Calculated properties

| Compound | Symmetry | System | Method | Migration barrier via the ion's own sites only [eV] |
|---|---|---|---|---|
| ordered Cd₀.₅Zn₀.₅Se | P-4m2, No. 115 | Zn vacancy (Va_Zn) diffusion, ion charge: 2, path: the easiest | r2SCAN+rVV10 on a learned potential's paths | 1.29 |
| ordered Mg₀.₂₅Zn₀.₇₅O | Pmn2₁, No. 31 | Mg vacancy (Va_Mg) diffusion, ion charge: 2, path: the easiest | r2SCAN on a learned potential's paths | 2.81 |